| crystal | case | theory | remark | EB(O 1s) (adsorbate-free surface E_vac = 0, calibrated to one experimental line) [eV] | XPS chemical shift of O 1s from the substrate component [eV] |
|---|---|---|---|---|---|
| hydroxylated β-Ga2O3(010) (5.8 terminal OH/nm², 5.8 bridging OH/nm²) | O atom (in C4H10GaO; bonded to C and Ga, and to Ga of the surface; accepting an H bond from O) of the adsorbed product of the step O-GaEt2* + N2O → O-GaEt(OEt)* + N2 (earlier: GaEt3 binds at O-H and loses Et as C2H6), adsorbed at an areal density of 0.73/nm² | HSE06 ΔSCF on r²SCAN+rVV10 geometries | its lab check passed, but had no case like this; the product may have lower forms | 536.88 | 1.12 |